Compound	Space group	Functional	G [GPa]	Young's modulus [GPa]	Poisson ratio	Mass density [g/cm³]	K [GPa]	AU
scandium platinum silicide (ScPtSi3)	P2/m, monoclinic	r2SCAN meta-GGA	61.6	160	0.30	6.39	125	0.48
Mg-Rh-Au compound MgRhAu	Cm, monoclinic	r2SCAN meta-GGA	50.6	136	0.34	11.4	142	1.6
magnesium cobalt fluoride (MgCo2F6)	R3, rhombohedral	r2SCAN+U	31.9	83.2	0.30	3.87	69.7	0.15
Au3In	Pmmn	r2SCAN meta-GGA	18.5	52.9	0.43	15.9	123	1.2
Sr2B2O5 (strontium pyroborate)	P-1, triclinic	r2SCAN meta-GGA	28.6	75.8	0.32	3.64	64.2	2.7
C10H10O5Pb	P-1, triclinic	r2SCAN+rVV10	9.4	23.9	0.28	2.78	14.9	2.2
Mn-Ga compound MnGa	I41/amd, tetragonal	r2SCAN meta-GGA	60.3	153	0.27	7.35	110	3.0
calcium indium germanide (Ca4In3Ge)	Pmm2, orthorhombic	r2SCAN meta-GGA	21.8	54.9	0.26	4.09	37.6	1.4
sodium barium calcium nitride (Na17Ba14CaN6)	P-1, triclinic	r2SCAN meta-GGA	3.9	10.1	0.31	2.58	8.7	0.74
Ba6N3HBr2	P-3m1	r2SCAN+rVV10	20.3	52.3	0.29	5.26	41.1	0.71
Mg-Co-Sn compound MgCo2Sn4	R-3m, rhombohedral	r2SCAN meta-GGA	44.3	113	0.27	7.25	83.1	0.22
Rh-Pb compound RhPb2	I4/mcm, tetragonal	r2SCAN meta-GGA	33.5	89.7	0.34	12.9	92.0	0.51